Simulation summary

When tBuNH2 adsorbed on a free monolayer of MoS2 (molecular adsorbate, areal density 0.72 nm⁻²) is calculated with ωB97M-V//r²SCAN+rVV10 (remark: not checked against measurements), the adsorption energy E_ads (negative = exothermic) is -0.43 eV.
We ran r²SCAN+rVV10//rev-vdW-DF2 on Rh(MeCp)(chd) adsorbed on Rh(111) (chd: 1,3-cyclohexadiene) (remark: the same calculation in rev-vdW-DF2 missed its lab check; the slab's lower magnetic state isn't used) and found that its E_ads (negative if bound) is -1.73 eV and its ΔEf (vs. Rh(s), CH4(g), H2(g)) is 12.95 eV.
When adsorbed RuO4 on amorphous SiO2 at an OH coverage of 4.1 groups per nm² (molecular adsorbate, areal density 0.69 nm⁻²) is calculated with RPA@PBEsol//r²SCAN+rVV10 (remark: not checked against measurements; one small patch, and a learned potential made the glass; the surface is metastable, as it has a lower form), the adsorption energy E_ads (negative = exothermic) is -0.48 eV.
We ran r²SCAN+rVV10//rev-vdW-DF2 on CH3 adsorbed on Al-terminated θ-CuAl2(001) precovered with 6.8 CH3 per nm² (simulation cell of 1.46 nm² in the surface plane) (remark: the same calculation in rev-vdW-DF2 missed its lab check on clean surfaces; the surface itself rearranges) and found that its E_ads (negative if bound) is -1.73 eV and its E_ads − E_ads(clean surface), positive if weaker is 0.37 eV.